Calculated properties

HSE06 run on vacant O site near the junction of SiO2 with the (001) surface of Si, 0.3 Å on the silicon side of interface no. 1 (remark: one site in one model; shallow levels aren't counted) finished: single stable charge state over the full range of EF in the Si gap = 0.00 e